Simulation summary

At the r2SCAN+rVV10 level, the reaction MoCl5 → MoCl4* + Cl* at a full inhibitor layer of pyrrole (bound by pyrrole + OH* → C4H4N* + H2O; 2.7 per nm²) on amorphous Al2O3 surface bearing 7.2 OH groups per nm² (surface cell area 1.11 nm²) (remark: one patch of a glass that a learned potential made; the slab has a lower form) shows a reacting Mo-O distance at the transition state of 2.09 Å, a reacting Cl-Al distance at the transition state of 2.40 Å, a reacting Mo-Cl distance at the transition state of 2.63 Å and a reacting O-Al distance at the transition state of 2.47 Å. At the r2SCAN+rVV10 level, the reaction [C5H7O2]* + MoOF4 → F* + [C5H7O2]MoOF3 at a full inhibitor layer of acetylacetone (enol) (bound by Hacac + NH2* → C5H7O2* + NH3; 3.4 per nm²) on amorphous Si3N4 with 4.3 NH2 and 4.3 NH per nm² (1.16 nm² cell) (remark: one patch of a glass that a learned potential made; the slab has a lower form) shows a reacting Mo-O distance at the transition state of 2.21 Å, a reacting F-Si distance at the transition state of 2.36 Å, a reacting Mo-F distance at the transition state of 1.97 Å and a reacting O-Si distance at the transition state of 1.97 Å. At the r2SCAN+rVV10 level, the reaction MoO2Cl2 → MoOCl2* + O* at a full inhibitor layer of ethanol (bound by EtOH → C2H5O* + ½ H2; 5.7 per nm²), less one molecule per cell, on clean (0001) surface of ruthenium (surface cell area 1.57 nm²) (remark: the inhibitors move aside, over an unknown barrier) shows a reacting Mo-O distance at the transition state of 1.92 Å, a reacting Mo-Ru distance at the transition state of 2.86 Å and a reacting O-Ru distance at the transition state of 2.59 Å.